Calculated properties

| formula | symmetry | case | method | remark | result |
|---|---|---|---|---|---|
| monoclinic HfO2 | P21/c | N on O's site next to Si on Hf's site | HSE | some electrons of N_O–Si_Hf(-3) may be the host's own; some electrons of Si_Hf(-2) may be the host's own | binding energy E_b for (N_{O}–Si_{Hf})′′′ from N_{O}′ + Si_{Hf}′′ (positive if bound) -0.71 eV |
| diamond-cubic germanium | - | Al_{Ge}–Sn_{Ge} complex | r²SCAN | - | binding energy E_b for (Al_{Ge}–Sn_{Ge})′ from Al_{Ge}′ + Sn_{Ge}^{×} (positive if bound) -0.15 eV |